Computed values

Compound; Space group; Method; Remark; Energy of mixing from Y3AlO6 and In3AlO6 in the R3 structure [meV/atom]
YIn2AlO6; R3; DFT (PBE); doubtful: it includes the strain energy of another functional's geometry; 8.884